{"formula": "Ru3Ni2Al5", "sg": "P2/m, #10", "xc": "AM05", "formation energy [eV/atom]": -0.70}
{"formula": "K4SnGeSe2Te2", "sg": "Pm, #6", "xc": "PET-MAD-S 1.6 (machine-learned potential)", "formation energy [eV/atom]": -0.94}
{"formula": "LaNiAl", "sg": "C2/m", "xc": "vdW-DF2", "remark": "doubtful: it includes the strain energy of another functional's geometry", "formation energy [eV/atom]": -0.51}
{"formula": "CaGeSe2", "sg": "Pm", "xc": "optB86b-vdW", "formation energy [eV/atom]": -1.20}